[DFT-HSE06] AgCu4Al2 [I4/mmm]: average DOS within approximately ±0.2 eV of the Fermi level = 0.200 states/eV per atom
[DFT-HSE06] (100)-oriented CaRbCsCl4 surface [I4mm], 8.0 Å thick: EA = 1.21 eV
[TM] BSe, neutral B vacancy in a sheet, 36-atom cell (remark: doubtful): net spin magnetisation per cell = 0.333 μB, maximum local spin moment = 0.063 μB
[DFT-PBEsol] Fr2Sb2As [Fmmm]: mean atomic volume = 46.3 Å³ per atom
[r2SCAN+rVV10] ZnSbI [C2/c], silver on the zinc site, site fraction 1/10: energy of substitution = 0.84 eV
[DFT-r2SCAN] (100)-oriented trirutile WCr2O6 surface, 6.8 Å thick (remark: not the ground state): E_surf = 1.49 J m-2
[RS-DDH] AuMgKSe2 [P2/c], neutral native magnesium interstitial, simulation box of 30 atoms: calculated maximum gap around the Fermi energy = 2.872 eV, calculated gap between the highest occupied and lowest unoccupied levels = 2.872 eV
[HISS] (100)-oriented B2NP surface [P-4m2], 7.2 Å thick: VBM depth below vacuum = 5.71 eV